According to r2SCAN+rVV10, one CH4 molecule in GeSe2 glass (at one cell's lowest site, centred 3.27 Å from the nearest atom of the undisturbed glass, closest contact H to Se 2.88 Å, at rest) (remark: a learned potential made the glass) has a harmonic wavenumber ν̃ of the 13th highest guest mode in a rigid glass matrix of 160 cm^-1, a harmonic wavenumber ν̃ of the 14th highest guest mode in a rigid glass matrix of 130 cm^-1 and a harmonic wavenumber ν̃ of the 15th highest guest mode in a rigid glass matrix of 100 cm^-1.
At the r2SCAN+rVV10 level, one CO2 molecule in TiSi2O6 glass (at one cell's lowest site, centred 3.05 Å from the nearest atom of the undisturbed glass, closest contact O to O 3.04 Å, at rest) (remark: a learned potential made the glass; for the intact gas, which may also react with the glass) shows a highest harmonic frequency of the guest (host atoms fixed) of 2410 cm^-1, a 2nd highest harmonic vibrational wavenumber of the guest in the rigid glass of 1350 cm^-1, a 3rd highest guest harmonic frequency in the frozen-host approximation of 640 cm^-1, a harmonic wavenumber ν̃ of the 4th highest guest mode in a rigid glass matrix of 630 cm^-1, a harmonic wavenumber ν̃ of the 5th highest guest mode in a rigid glass matrix of 110 cm^-1 and a harmonic wavenumber ν̃ of the 6th highest guest mode in a rigid glass matrix of 80 cm^-1.